Relaxed structures from a DFT study of Ta(NMe2)5 adsorbed on bare Al(111)

They can include metastable forms and reference structures, such as a clean host or a free molecule. Learned potentials proposed many of the starting structures, and made any amorphous part.

A slab (Al64C10H30N5Ta), relaxed in r2SCAN+rVV10 with the first 32 atoms held:
110
Lattice="11.281 0 0 -5.6405 9.7697 0 0 0 31" pbc="T T F"
Al 0 1.628 5
Al 2.82 1.628 5
Al 5.641 1.628 5
Al 8.461 1.628 5
Al -1.41 4.071 5
Al 1.41 4.071 5
Al 4.23 4.071 5
Al 7.051 4.071 5
Al -2.82 6.513 5
Al 0 6.513 5
Al 2.82 6.513 5
Al 5.641 6.513 5
Al -4.23 8.956 5
Al -1.41 8.956 5
Al 1.41 8.956 5
Al 4.23 8.956 5
Al 1.41 0.814 7.303
Al 4.23 0.814 7.303
Al 7.051 0.814 7.303
Al 9.871 0.814 7.303
Al 0 3.257 7.303
Al 2.82 3.257 7.303
Al 5.641 3.257 7.303
Al 8.461 3.257 7.303
Al -1.41 5.699 7.303
Al 1.41 5.699 7.303
Al 4.23 5.699 7.303
Al 7.051 5.699 7.303
Al -2.82 8.141 7.303
Al 0 8.141 7.303
Al 2.82 8.141 7.303
Al 5.641 8.141 7.303
Al 2.806 0.008 9.634
Al 5.626 0.009 9.62
Al 8.448 0.009 9.624
Al 11.271 0.003 9.623
Al 1.402 2.442 9.614
Al 4.218 2.445 9.631
Al 7.036 2.447 9.628
Al 9.855 2.445 9.615
Al -0.014 4.892 9.609
Al 2.814 4.888 9.606
Al 5.629 4.89 9.627
Al 8.444 4.889 9.609
Al -1.423 7.338 9.612
Al 1.396 7.336 9.611
Al 4.223 7.334 9.615
Al 7.034 7.337 9.624
Al -0.016 1.633 11.933
Al -1.426 4.078 11.927
Al 1.393 4.076 11.913
Al -2.84 6.521 11.92
Al -0.014 6.517 11.945
Al 2.804 6.522 11.915
Al 1.394 8.962 11.939
Al 2.803 1.636 11.976
Al 5.623 1.636 11.963
Al 8.444 1.636 11.963
Al 4.216 4.076 11.954
Al 7.033 4.077 11.957
Al 5.626 6.519 11.962
Al -4.247 8.963 11.972
Al -1.429 8.964 11.953
Al 4.214 8.963 11.953
H -2.657 5.607 14.735
H 3.079 6.418 14.66
H 0.398 2.861 14.842
H 2.219 4.888 14.916
H -1.748 7.103 15.022
H 0.076 9.092 14.97
H -1.081 3.748 15.244
H 1.569 8.197 15.299
C 2.852 5.63 15.407
C -2.373 6.349 15.506
H 3.819 5.158 15.65
C -0.256 3.181 15.672
H -3.311 6.829 15.83
C 0.755 8.747 15.769
H -0.658 2.261 16.124
H 1.168 9.652 16.24
H 2.283 2.92 16.254
H -1.757 9 16.456
N 0.477 3.975 16.633
H 8.375 3.996 16.569
N -1.679 5.732 16.605
N 2.207 6.169 16.571
H 3.415 7.918 16.6
N 0.053 7.918 16.724
C 1.636 3.223 17.091
Ta 0.269 5.936 17.154
C -2.534 4.764 17.265
C 3.08 7.1 17.257
C -1.085 8.652 17.255
H 1.317 2.302 17.599
H 3.984 6.586 17.616
H 7.866 5.26 17.699
H 2.235 3.811 17.787
H -0.744 9.545 17.798
H -1.666 8.034 17.94
H -2.002 4.253 18.069
H 2.58 7.548 18.116
N 0.297 5.886 19.135
H 0.056 3.803 19.291
H 0.545 7.96 19.384
C 0.16 4.679 19.93
C 0.451 7.055 19.983
H 1.037 4.533 20.576
H -0.723 4.738 20.583
H 1.345 6.965 20.616
H -0.414 7.173 20.65

A slab (Al64C10H30N5Ta), relaxed in r2SCAN+rVV10 with the first 32 atoms held:
110
Lattice="11.281 0 0 -5.6405 9.7697 0 0 0 31" pbc="T T F"
Al 0 1.628 5
Al 2.82 1.628 5
Al 5.641 1.628 5
Al 8.461 1.628 5
Al -1.41 4.071 5
Al 1.41 4.071 5
Al 4.23 4.071 5
Al 7.051 4.071 5
Al -2.82 6.513 5
Al 0 6.513 5
Al 2.82 6.513 5
Al 5.641 6.513 5
Al -4.23 8.956 5
Al -1.41 8.956 5
Al 1.41 8.956 5
Al 4.23 8.956 5
Al 1.41 0.814 7.303
Al 4.23 0.814 7.303
Al 7.051 0.814 7.303
Al 9.871 0.814 7.303
Al 0 3.257 7.303
Al 2.82 3.257 7.303
Al 5.641 3.257 7.303
Al 8.461 3.257 7.303
Al -1.41 5.699 7.303
Al 1.41 5.699 7.303
Al 4.23 5.699 7.303
Al 7.051 5.699 7.303
Al -2.82 8.141 7.303
Al 0 8.141 7.303
Al 2.82 8.141 7.303
Al 5.641 8.141 7.303
Al 2.803 0.011 9.625
Al 5.625 0.013 9.611
Al 8.452 0.008 9.613
Al 11.27 0.007 9.63
Al 1.4 2.444 9.625
Al 4.216 2.45 9.633
Al 9.86 2.445 9.616
Al 7.034 2.451 9.623
Al -0.011 4.891 9.607
Al 2.813 4.887 9.614
Al 5.627 4.893 9.631
Al 8.443 4.891 9.608
Al -1.426 7.337 9.609
Al 1.399 7.333 9.606
Al 4.224 7.333 9.623
Al 7.032 7.336 9.625
Al 8.442 1.639 11.944
Al -1.426 4.08 11.914
Al 1.392 4.08 11.93
Al -2.842 6.526 11.927
Al -0.019 6.522 11.934
Al 2.806 6.519 11.925
Al -1.428 8.966 11.931
Al 1.391 8.967 11.914
Al -0.018 1.639 11.963
Al 2.802 1.639 11.976
Al 5.622 1.638 11.962
Al 4.214 4.079 11.967
Al 7.031 4.081 11.952
Al 5.622 6.523 11.977
Al -4.251 8.967 11.966
Al 4.213 8.964 11.951
H -1.726 4.131 14.706
H 1.636 8.85 14.68
H 2.24 4.428 14.829
H -2.201 5.821 14.949
H 2.11 7.159 14.921
H -2.333 8.565 14.86
H 0.576 3.984 15.252
H -0.661 9.003 15.258
C 2.028 8.126 15.423
C -2.11 4.856 15.452
C 1.563 4.184 15.667
H 8.163 4.505 15.724
H 3.041 8.475 15.679
C -1.642 8.805 15.688
H 1.951 3.256 16.115
H -2.019 9.733 16.145
H 3.537 5.803 16.244
H -3.609 7.184 16.288
H 6.409 0.351 16.611
H -0.832 2.867 16.629
N -1.245 4.952 16.595
N 1.516 5.264 16.627
N -1.583 7.722 16.644
N 1.179 8.035 16.578
C 2.866 5.559 17.082
Ta -0.03 6.494 17.135
C -2.927 7.427 17.117
C -1.171 3.681 17.289
C 1.115 9.308 17.269
H 3.297 4.684 17.59
H -3.35 8.301 17.633
H 2.11 9.596 17.64
H 9.12 3.393 17.673
H 2.873 6.398 17.777
H -2.924 6.585 17.81
H -0.482 3.733 18.133
H 0.436 9.259 18.122
N -0.017 6.495 19.115
H 1.354 4.913 19.307
H -1.385 8.078 19.324
C 0.77 5.589 19.931
C -0.794 7.403 19.941
H 0.122 4.985 20.582
H 1.462 6.144 20.58
H -1.478 6.848 20.598
H -0.138 8.008 20.582

A slab (Al64C10H30N5Ta), relaxed in r2SCAN+rVV10 with the first 32 atoms held:
110
Lattice="11.281 0 0 -5.6405 9.7697 0 0 0 31" pbc="T T F"
Al 0 1.628 5
Al 2.82 1.628 5
Al 5.641 1.628 5
Al 8.461 1.628 5
Al -1.41 4.071 5
Al 1.41 4.071 5
Al 4.23 4.071 5
Al 7.051 4.071 5
Al -2.82 6.513 5
Al 0 6.513 5
Al 2.82 6.513 5
Al 5.641 6.513 5
Al -4.23 8.956 5
Al -1.41 8.956 5
Al 1.41 8.956 5
Al 4.23 8.956 5
Al 1.41 0.814 7.303
Al 4.23 0.814 7.303
Al 7.051 0.814 7.303
Al 9.871 0.814 7.303
Al 0 3.257 7.303
Al 2.82 3.257 7.303
Al 5.641 3.257 7.303
Al 8.461 3.257 7.303
Al -1.41 5.699 7.303
Al 1.41 5.699 7.303
Al 4.23 5.699 7.303
Al 7.051 5.699 7.303
Al -2.82 8.141 7.303
Al 0 8.141 7.303
Al 2.82 8.141 7.303
Al 5.641 8.141 7.303
Al 2.807 0.004 9.618
Al 5.63 0.003 9.624
Al 8.446 0.007 9.632
Al 11.266 0.004 9.622
Al 1.395 2.447 9.606
Al 4.217 2.449 9.609
Al 7.042 2.447 9.617
Al 9.854 2.45 9.62
Al -0.019 4.898 9.616
Al 2.808 4.897 9.607
Al 5.63 4.894 9.612
Al 8.45 4.895 9.624
Al -1.423 7.335 9.631
Al 1.393 7.339 9.626
Al 4.218 7.338 9.619
Al 7.039 7.335 9.627
Al -0.021 1.638 11.931
Al 2.799 1.643 11.934
Al 5.623 1.635 11.93
Al 1.391 4.085 11.909
Al 4.207 4.082 11.927
Al 7.033 4.079 11.935
Al 2.799 6.526 11.934
Al 8.44 1.641 11.97
Al -1.432 4.083 11.953
Al -2.839 6.524 11.965
Al -0.021 6.526 11.97
Al 5.619 6.523 11.95
Al -4.252 8.967 11.953
Al -1.428 8.966 11.955
Al 1.389 8.967 11.975
Al 4.21 8.966 11.96
H 0.319 2.552 14.712
H 5.9 4.058 14.754
H 3.6 0.283 14.928
H 2.6 6.338 14.854
H 5.182 2.458 15.011
H 1.007 4.168 14.959
H 2.014 0.979 15.305
H 4.178 5.656 15.283
C 5.724 3.266 15.507
C 0.463 3.359 15.455
C 2.897 0.52 15.746
H -0.546 3.724 15.706
C 3.284 6.122 15.695
H 6.721 2.892 15.795
H 3.559 7.098 16.124
H -3.032 9.325 16.192
H 0.735 6.106 16.286
H 5.432 0.548 16.401
H 0.194 1.01 16.635
N 1.174 2.897 16.615
N 4.988 3.761 16.639
H 5.976 5.644 16.641
N 3.509 1.397 16.72
N 2.65 5.265 16.67
C 1.415 5.886 17.123
C 4.732 0.785 17.216
Ta 3.076 3.335 17.187
C 0.419 1.862 17.295
C 5.732 4.807 17.314
H 1.628 6.842 17.622
H -0.543 2.259 17.651
H 6.684 4.414 17.698
H -1.136 9.608 17.729
H 0.886 5.243 17.829
H 5.242 1.442 17.921
H 0.968 1.478 18.157
H 5.166 5.211 18.155
N 3.059 3.353 19.168
H 3.043 5.449 19.346
H 3.07 1.262 19.391
C 3.052 2.164 20.001
C 3.05 4.56 19.976
H 2.155 2.135 20.635
H 2.164 4.591 20.625
H 3.936 4.603 20.624
H 3.926 2.147 20.668

A slab (Al64C10H30N5Ta), relaxed in r2SCAN+rVV10 with the first 32 atoms held:
110
Lattice="11.281 0 0 -5.6405 9.7697 0 0 0 31" pbc="T T F"
Al 0 1.628 5
Al 2.82 1.628 5
Al 5.641 1.628 5
Al 8.461 1.628 5
Al -1.41 4.071 5
Al 1.41 4.071 5
Al 4.23 4.071 5
Al 7.051 4.071 5
Al -2.82 6.513 5
Al 0 6.513 5
Al 2.82 6.513 5
Al 5.641 6.513 5
Al -4.23 8.956 5
Al -1.41 8.956 5
Al 1.41 8.956 5
Al 4.23 8.956 5
Al 1.41 0.814 7.303
Al 4.23 0.814 7.303
Al 7.051 0.814 7.303
Al 9.871 0.814 7.303
Al 0 3.257 7.303
Al 2.82 3.257 7.303
Al 5.641 3.257 7.303
Al 8.461 3.257 7.303
Al -1.41 5.699 7.303
Al 1.41 5.699 7.303
Al 4.23 5.699 7.303
Al 7.051 5.699 7.303
Al -2.82 8.141 7.303
Al 0 8.141 7.303
Al 2.82 8.141 7.303
Al 5.641 8.141 7.303
Al 2.807 0.007 9.607
Al 5.633 0.007 9.618
Al 8.446 0.009 9.63
Al 11.263 0.009 9.614
Al 7.041 2.448 9.627
Al 1.392 2.455 9.611
Al 4.22 2.452 9.611
Al 9.854 2.451 9.632
Al -0.013 4.892 9.632
Al 2.804 4.895 9.624
Al 5.625 4.89 9.618
Al 8.451 4.887 9.615
Al -1.417 7.332 9.61
Al 1.399 7.334 9.629
Al 4.212 7.335 9.619
Al 7.035 7.334 9.606
Al -0.022 1.642 11.945
Al 2.8 1.639 11.909
Al 5.62 1.638 11.947
Al 4.21 4.08 11.948
Al 7.029 4.08 11.946
Al -2.837 6.523 11.915
Al 5.618 6.522 11.931
Al -4.248 8.968 11.93
Al -1.431 8.966 11.931
Al 4.208 8.966 11.947
Al 8.442 1.637 11.975
Al -1.43 4.081 11.971
Al 1.389 4.084 11.957
Al -0.018 6.523 11.962
Al 2.799 6.524 11.966
Al 1.393 8.964 11.962
H -2.963 6.269 14.619
H 2.25 2.134 14.68
H 6.84 7.195 14.94
H 4.967 9.019 14.89
H 3.7 1.166 15.011
H -0.102 9.115 14.956
H 0.28 0.699 15.245
H -1.058 7.655 15.261
C -3.718 6.515 15.395
C 2.973 1.842 15.466
H 7.055 5.565 15.629
C -0.462 8.43 15.743
C 5.316 9.685 15.7
H 3.495 2.768 15.757
H 10.054 0.373 16.134
H 0.435 7.963 16.18
H 4.944 7.177 16.383
H 5.557 1.139 16.504
H 0.648 2.536 16.497
H -1.428 5.807 16.502
N 2.316 1.22 16.585
N -3.111 7.105 16.555
N 6.074 8.951 16.686
N -1.236 9.139 16.736
C 1.392 2.146 17.21
C -2.207 6.167 17.192
C 5.273 7.847 17.191
Ta -3.227 9.044 17.168
C 5.199 0.455 17.287
H -2.757 5.283 17.546
H 1.931 3.014 17.617
H 4.366 8.227 17.683
H 6.088 0.057 17.798
H 5.833 7.254 17.915
H 4.621 1.037 18.007
H 0.849 1.669 18.027
H -1.708 6.623 18.048
N -3.254 9.024 19.15
H -5.297 9.488 19.33
H -1.217 8.554 19.376
C -2.1 8.738 19.985
C -4.428 9.297 19.959
H 1.374 0.403 20.603
H -2.28 7.853 20.611
H -4.659 8.445 20.614
H -1.885 9.58 20.658

A slab (Al64C10H30N5Ta), relaxed in r2SCAN+rVV10 with the first 32 atoms held:
110
Lattice="11.281 0 0 -5.6405 9.7697 0 0 0 31" pbc="T T F"
Al 0 1.628 5
Al 2.82 1.628 5
Al 5.641 1.628 5
Al 8.461 1.628 5
Al -1.41 4.071 5
Al 1.41 4.071 5
Al 4.23 4.071 5
Al 7.051 4.071 5
Al -2.82 6.513 5
Al 0 6.513 5
Al 2.82 6.513 5
Al 5.641 6.513 5
Al -4.23 8.956 5
Al -1.41 8.956 5
Al 1.41 8.956 5
Al 4.23 8.956 5
Al 1.41 0.814 7.303
Al 4.23 0.814 7.303
Al 7.051 0.814 7.303
Al 9.871 0.814 7.303
Al 0 3.257 7.303
Al 2.82 3.257 7.303
Al 5.641 3.257 7.303
Al 8.461 3.257 7.303
Al -1.41 5.699 7.303
Al 1.41 5.699 7.303
Al 4.23 5.699 7.303
Al 7.051 5.699 7.303
Al -2.82 8.141 7.303
Al 0 8.141 7.303
Al 2.82 8.141 7.303
Al 5.641 8.141 7.303
Al 2.811 0.003 9.621
Al 1.401 2.447 9.613
Al 9.866 2.446 9.616
Al 4.208 2.454 9.618
Al 7.039 2.455 9.617
Al -0.009 4.92 9.604
Al 2.816 4.893 9.613
Al 5.627 4.898 9.629
Al 8.447 4.903 9.633
Al -4.237 7.336 9.617
Al 1.378 7.321 9.62
Al 4.227 7.333 9.617
Al -0.02 9.765 9.633
Al 2.812 9.767 9.626
Al 5.638 9.768 9.62
Al -1.402 7.33 9.658
Al -0.004 1.636 11.94
Al 2.797 1.645 11.946
Al 5.61 1.646 11.904
Al 8.451 1.633 11.949
Al -1.407 4.118 11.903
Al 1.372 4.123 11.892
Al 4.213 4.085 11.945
Al 2.773 6.528 11.894
Al 1.375 8.915 11.948
Al -4.244 8.961 11.917
Al 7.035 4.087 11.974
Al -2.781 6.526 11.963
Al 5.628 6.526 11.952
Al -1.418 8.939 11.996
Al 4.222 8.955 11.956
Al -0.035 6.579 12.897
H 6.853 0.788 14.49
H 0.202 4.148 14.539
H -3.656 7.134 14.615
H 2.107 5.311 14.689
H -3.322 9.595 14.724
H 2.164 7.071 14.821
N 0.199 6.251 14.9
H 5.184 0.517 14.961
H -1.367 4.795 14.997
C -0.296 4.883 15.184
C 1.654 6.181 15.182
C 6.204 0.571 15.348
H 2.985 9.15 15.401
H -2.65 6.08 15.599
C -3.18 7.032 15.6
C -2.991 9.416 15.755
N -2.286 8.149 15.853
N 0.966 9.088 15.97
H 3.286 0.471 16.067
H 6.274 1.412 16.052
H -0.08 4.611 16.22
H 1.834 6.064 16.263
C 2.376 9.103 16.313
H -3.976 6.994 16.358
H -3.882 9.401 16.397
Ta -0.472 7.873 16.519
H 8.267 0.212 16.921
H 2.666 8.208 16.864
H -2.042 5.31 17.52
N -0.273 6.401 17.846
N -0.857 9.179 18.038
H 6.499 0.62 18.055
C -1.256 5.427 18.266
H -0.799 4.44 18.42
H -2.673 8.184 18.442
C 5.584 0.462 18.618
H 1.449 7.393 18.55
H 5.034 1.416 18.652
C 0.753 6.603 18.848
C -2.02 8.944 18.875
H 3.03 0.094 18.999
H 1.343 5.689 19.001
H -1.729 5.724 19.213
H 5.865 0.225 19.657
H 0.321 6.901 19.815
H -1.733 8.61 19.884

A slab (Al64C10H30N5Ta), relaxed in rev-vdW-DF2 with the first 32 atoms held:
110
Lattice="11.4311 0 0 -5.7155 9.8996 0 0 0 31.4123" pbc="T T F"
Al 0 1.65 5.066
Al 2.857 1.65 5.066
Al 5.716 1.65 5.066
Al 8.573 1.65 5.066
Al -1.429 4.125 5.066
Al 1.429 4.125 5.066
Al 4.286 4.125 5.066
Al 7.145 4.125 5.066
Al -2.857 6.6 5.066
Al 0 6.6 5.066
Al 2.857 6.6 5.066
Al 5.716 6.6 5.066
Al -4.286 9.075 5.066
Al -1.429 9.075 5.066
Al 1.429 9.075 5.066
Al 4.286 9.075 5.066
Al 1.429 0.825 7.4
Al 4.286 0.825 7.4
Al 7.145 0.825 7.4
Al 10.002 0.825 7.4
Al 0 3.3 7.4
Al 2.858 3.3 7.4
Al 5.716 3.3 7.4
Al 8.573 3.3 7.4
Al -1.429 5.775 7.4
Al 1.429 5.775 7.4
Al 4.286 5.775 7.4
Al 7.145 5.775 7.4
Al -2.857 8.249 7.4
Al 0 8.249 7.4
Al 2.858 8.249 7.4
Al 5.716 8.249 7.4
Al 5.725 0.002 9.733
Al -1.42 2.463 9.746
Al 1.441 2.462 9.748
Al -2.855 4.943 9.736
Al 0.011 4.945 9.732
Al 2.877 4.939 9.739
Al -1.422 7.419 9.734
Al 1.44 7.417 9.736
Al -2.855 9.897 9.749
Al 2.874 9.897 9.743
Al 4.298 2.471 9.764
Al 7.151 2.47 9.755
Al 5.724 4.946 9.766
Al 4.305 7.418 9.756
Al 7.145 7.421 9.758
Al -5.704 9.894 9.765
Al 0.019 1.638 12.135
Al 2.88 1.638 12.141
Al 5.737 1.639 12.133
Al 8.592 1.639 12.123
Al -1.407 4.111 12.074
Al 1.45 4.113 12.081
Al 4.31 4.11 12.145
Al 7.163 4.112 12.122
Al -2.841 6.591 12.091
Al 0.019 6.587 12.113
Al 2.882 6.583 12.092
Al -4.27 9.063 12.14
Al -1.407 9.063 12.077
Al 1.446 9.066 12.074
Al 4.306 9.061 12.128
Al 5.736 6.587 12.161
H 1.879 4.187 14.762
H -2.008 8.906 14.777
H -1.868 3.966 15.022
H -2.213 5.717 14.997
H 2.09 7.361 14.967
H 1.751 9.114 14.981
H -0.379 9.207 15.441
H 0.264 3.881 15.457
C -2.215 4.826 15.642
C 2.103 8.258 15.605
C 1.308 4.083 15.715
C -1.42 9.01 15.717
H 3.44 5.592 15.833
H 8.164 4.597 15.919
H -3.55 7.501 15.868
H 3.159 8.486 15.866
H 3.887 0.005 16.233
H 1.731 3.191 16.224
N 1.443 5.276 16.531
N -1.545 7.819 16.54
N -1.381 5.028 16.803
C 2.866 5.496 16.778
C -2.964 7.601 16.805
N 1.282 8.069 16.777
H 6.66 0.258 17.074
H -1.037 2.942 17.115
Ta -0.048 6.55 17.161
H 3.293 4.628 17.32
H -3.385 8.471 17.349
H 3.032 6.399 17.377
H -3.124 6.7 17.41
C 1.312 9.261 17.614
C -1.399 3.844 17.652
H 2.349 9.483 17.937
H 8.999 3.623 17.99
H -0.767 3.985 18.539
H 0.691 9.128 18.511
N -0.036 6.559 19.143
H 1.878 5.681 19.317
H -1.946 7.44 19.336
C 1.072 6.073 19.949
C -1.129 7.058 19.96
H 0.742 5.261 20.627
H -1.535 6.258 20.611
H 1.488 6.882 20.581
H -0.788 7.88 20.62

A slab (Al64C10H30N5Ta), relaxed in vdW-DF2 with the first 32 atoms held:
110
Lattice="11.5698 0 0 -5.7849 10.0198 0 0 0 31.7936" pbc="T T F"
Al 0 1.67 5.128
Al 2.892 1.67 5.128
Al 5.785 1.67 5.128
Al 8.678 1.67 5.128
Al -1.446 4.175 5.128
Al 1.446 4.175 5.128
Al 4.338 4.175 5.128
Al 7.231 4.175 5.128
Al -2.892 6.68 5.128
Al 0 6.68 5.128
Al 2.892 6.68 5.128
Al 5.785 6.68 5.128
Al -4.338 9.185 5.128
Al -1.446 9.185 5.128
Al 1.446 9.185 5.128
Al 4.338 9.185 5.128
Al 1.446 0.835 7.49
Al 4.338 0.835 7.49
Al 7.231 0.835 7.49
Al 10.124 0.835 7.49
Al 0 3.34 7.49
Al 2.892 3.34 7.49
Al 5.785 3.34 7.49
Al 8.678 3.34 7.49
Al -1.446 5.845 7.49
Al 1.446 5.845 7.49
Al 4.338 5.845 7.49
Al 7.231 5.845 7.49
Al -2.892 8.349 7.49
Al 0 8.349 7.49
Al 2.892 8.349 7.49
Al 5.785 8.349 7.49
Al 0.023 4.998 9.848
Al 0.024 10.016 9.849
Al -1.425 2.485 9.867
Al 1.472 2.482 9.866
Al 4.366 2.494 9.883
Al 7.253 2.495 9.878
Al -2.878 4.996 9.861
Al 2.929 4.994 9.856
Al 5.81 4.999 9.891
Al -4.324 7.502 9.885
Al -1.427 7.5 9.852
Al 1.472 7.499 9.853
Al 4.373 7.499 9.876
Al -5.758 10.006 9.887
Al -2.877 10.01 9.869
Al 2.923 10.012 9.861
Al -1.405 4.152 12.231
Al 1.486 4.154 12.22
Al -1.405 9.164 12.224
Al 1.484 9.166 12.224
Al 0.039 1.649 12.299
Al 2.936 1.65 12.303
Al 5.827 1.65 12.295
Al 8.716 1.649 12.289
Al 4.383 4.152 12.307
Al 7.272 4.152 12.297
Al -2.853 6.66 12.262
Al 0.042 6.659 12.265
Al 2.933 6.657 12.253
Al 5.826 6.656 12.334
Al -4.299 9.163 12.31
Al 4.378 9.162 12.282
H 2.128 4.303 15.148
H -1.749 9.162 15.153
H -2.032 5.857 15.41
H 2.414 7.619 15.389
H -1.728 4.113 15.477
H 2.111 9.364 15.457
H 0.506 4.053 15.813
H -0.122 9.418 15.802
C 2.436 8.489 16.047
C 1.546 4.222 16.08
C -2.048 4.988 16.068
C -1.158 9.25 16.08
H 3.718 5.726 16.214
H -3.33 7.753 16.249
H 3.482 8.678 16.337
H 8.478 4.798 16.369
H 4.253 0.124 16.605
H 1.922 3.331 16.608
N 1.705 5.435 16.902
N -1.308 8.043 16.912
N -1.18 5.2 17.231
C 3.151 5.622 17.152
C -2.751 7.858 17.181
N 1.578 8.278 17.217
H 7.018 0.351 17.539
H -0.833 3.108 17.556
Ta 0.201 6.739 17.551
H 3.555 4.742 17.674
H -3.148 8.739 17.707
H 3.335 6.503 17.763
H -2.929 6.978 17.794
C -1.196 4 18.09
C 1.6 9.48 18.073
H 9.348 3.781 18.424
H 2.627 9.701 18.399
H -0.57 4.145 18.97
H 0.979 9.337 18.958
N 0.208 6.743 19.565
H 2.235 6.147 19.764
H -1.816 7.339 19.782
C 1.382 6.406 20.388
C -0.956 7.084 20.399
H 1.166 5.552 21.046
H -1.234 6.24 21.046
H 1.667 7.255 21.026
H -0.734 7.943 21.048
